Compound	Case	Theory	Remark	Result
HF-promoted aqueous hydrolysis of the Si-Si bond of Si(SiH3)F2-SiH3 (Si cluster model)	associative pathway, 3 additional explicit waters, etchant concentration 1 mol/L	ωB97M-V/SMD//B3LYP-D4	this method missed its lab check	relative Gibbs energy of the pre-reactive complex (25 °C, separated reactants as zero) 29.4 kJ mol⁻¹; G(TS1) − G(separated reactants) for Si–O bond formation with H transfer at 25 °C 57.1 kJ mol⁻¹; Gibbs free energy of the first intermediate (adduct) relative to the separated reactants at 25 °C 40.9 kJ mol⁻¹; ΔG(separated reactants → TS2) for Si–Si bond cleavage at 25 °C 95.5 kJ mol⁻¹; relative Gibbs energy ΔG of INT2 (bond cleaved, incoming group bound to the central atom, 25 °C, separated reactants as zero) 80.9 kJ mol⁻¹; ΔG(separated reactants → TS3) at 25 °C with 4 H transfers in TS3 85.0 kJ mol⁻¹
the aqueous cleavage of the Si-N bond of Si(OH)3-NHSiH3 (a cluster model of silicon nitride) by water (helped by ethylenediamine)	3 further explicit waters, etchant at 1 mol/L, associative path	PBE0-D3(BJ)/SMD//B3LYP-D4	this method missed its lab check	relative Gibbs energy of the pre-reactive complex (25 °C, separated reactants as zero) -4.2 kJ mol⁻¹; G(TS1) − G(separated reactants) for Si–O bond formation with H transfer at 25 °C 50.8 kJ mol⁻¹; Gibbs free energy of the first intermediate (adduct) relative to the separated reactants at 25 °C 35.1 kJ mol⁻¹; relative free energy of the second transition structure (H transfer) at 25 °C, with the sum of the isolated reactants set to zero 58.9 kJ mol⁻¹; Gibbs free energy change from the separated reactants to the second intermediate, an adduct, at 25 °C 26.8 kJ mol⁻¹; Gibbs energy ΔG of the Si–N bond-breaking transition state TS3 at 25 °C referenced to infinitely separated reactants 29.8 kJ mol⁻¹
splitting of the silicon–chlorine bond of SiH(SiH3)2–Cl (a cluster mimicking silicon etched with a halogen) by OH⁻ in water	1 M etchant, +3 explicit H2O, direct reaction, no adduct formed	ωB97M-V/SMD//B3LYP-D4	this method missed its lab check	relative Gibbs energy of the pre-reactive complex (25 °C, separated reactants as zero) 36.2 kJ mol⁻¹; ΔG of the product complex vs. separated reactants (25 °C) -79.8 kJ mol⁻¹
breaking of the Ga-As bond in a cluster model of GaAs, GaCl2(H2O)-AsH2, on reaction with HF in the aqueous phase	3 additional explicit H₂O, etchant at 1 mol L⁻¹, path starting with binding of the new group at the metal center	ωB97M-V/SMD//B3LYP-D4	this method missed its lab check; includes the metal's uptake of water; the metal may hold too few waters	relative Gibbs energy of the pre-reactive complex (25 °C, separated reactants as zero) 6.6 kJ mol⁻¹; G(TS1) − G(separated reactants) for Ga–F bond formation with H transfer at 25 °C 28.1 kJ mol⁻¹; Gibbs energy change at 25 °C from the separated reactants to the first intermediate (bond uncleaved, metal bearing a new group other than water) 3.7 kJ mol⁻¹; relative free energy of the second transition structure (H transfer) at 25 °C, with the sum of the isolated reactants set to zero 50.1 kJ mol⁻¹; relative free energy of the bond-intact second intermediate bearing a new non-aqua ligand on the metal (25 °C, sum of isolated reactants set to zero) 9.1 kJ mol⁻¹; ΔG of the product complex vs. separated reactants (25 °C) -9.9 kJ mol⁻¹